First-principles data

At the PBEsol level, Mg<sub>3</sub>Zn<sub>5</sub>S<sub>5</sub>Se<sub>3</sub> (P3m1) shows a static dielectric constant of 8.6. At the r²SCAN level, ZnIn3AsSe4 (P1) (remark: doubtful) shows a static dielectric constant of 10.9. At the PBEsol level, CdZn3SeTe3 (Amm2) (remark: doubtful) shows a static dielectric constant of 12.1. According to r²SCAN, Y<sub>3</sub>Lu<sub>3</sub>WO<sub>12</sub> (R3) has a static dielectric constant of 23.2. At the r²SCAN level, Cs2LiGaCl6 (P-3m1) shows a static dielectric constant of 7.1. According to r²SCAN, InPS<sub>3</sub>Se (P1) has a static dielectric constant of 8.7. According to PBEsol, GaAlN<sub>2</sub> (R3m) (+1% biaxial strain in the (10-10) plane) has a static dielectric constant of 9.6. At the r²SCAN level, SrCdOTe (P63mc) shows a static dielectric constant of 11.7. At the PBEsol level, CaLi<sub>2</sub>SiSTe<sub>3</sub> (Cm) (remark: doubtful) shows a static dielectric constant of 14.3. According to r²SCAN, Mg<sub>2</sub>ScAl<sub>3</sub>O<sub>8</sub> (Cm) has a static dielectric constant of 17.7. At the PBEsol level, CaMgPd2O6 (Amm2) (remark: doubtful) shows a static dielectric constant of 19.1. According to PBEsol, β-TaNO (+1.6% biaxial strain in the (010) plane, other dimensions held) has a static dielectric constant of 27.5.